Q: What does r2SCAN+rVV10 give for melt-quenched amorphous 67.5SiO₂·18.5K₂O·10.6B₂O₃·3.3Li₂O (remark: a learned potential made the glass; the cells have voids)?
A: The optical relative permittivity ε_opt is 2.16 and the static dielectric constant is 5.88.

Task: estimate the HSE06 result for oxygen-site carbon (C_O) in melt-quenched amorphous Sr₂₀Ti₂₀O₆₀ (remark: this method missed its lab check; a learned potential made the glass).
Answer: standard deviation over sites of the vertical charge transition level above the VBM, charge +2 to +1 0.22 eV, standard deviation over sites of the vertical charge transition level above the VBM, charge +1 to +2 0.23 eV, standard deviation over sites of the vertical charge transition level above the VBM, charge +1 to 0 0.24 eV, standard deviation over sites of the vertical charge transition level above the VBM, charge 0 to +1 0.16 eV, standard deviation over sites of the vertical charge transition level above the VBM, charge -1 to 0 0.15 eV and standard deviation over sites of the vertical charge transition level above the VBM, charge -1 to -2 0.13 eV